First-principles data

## AlN(0001), with three F for every four top Al atoms, surface Al atom (bonded to F and 3 N; 1.7 Å below the adsorbate-free surface's top heavy atom; one of 3 alike) beside intact adsorbed aniline, coverage 1.00 per nm²
r2SCAN ΔSCF on r2SCAN+rVV10 geometries results
remark: its lab check passed, but had no case like this; the slab has an unscreened polarization field; a bond of the surface opens
core-hole screening contribution to the Al 2p3/2 BE shift relative to the substrate signal: 0.41 eV